Simulation summary

alumina (space group R-3c, #167), corundum phase, relaxed shear deformation on the (0001) plane in the [2-1-10] direction | DFT (r2SCAN) | interatomic distance of the most elongated Al-O neighbor pair at 0% applied shear strain: 1.967 Å | interatomic distance of the most elongated Al-O neighbor pair at 1.4% applied shear strain: 1.985 Å | interatomic distance of the most elongated Al-O neighbor pair at 3.5% applied shear strain: 2.015 Å | interatomic distance of the most elongated Al-O neighbor pair at 7% applied shear strain: 2.073 Å | interatomic distance of the most elongated Al-O neighbor pair at 10.5% applied shear strain: 2.146 Å | interatomic distance of the most elongated Al-O neighbor pair at 14% applied shear strain: 2.244 Å